DFT results

- tetragonal tungsten zinc silicide W2ZnSi3 in No. 99: mBEEF volume 14 Å³/atom
- orthorhombic strontium zinc oxide Sr2ZnO3 in No. 71: LDA volume 14 Å³/atom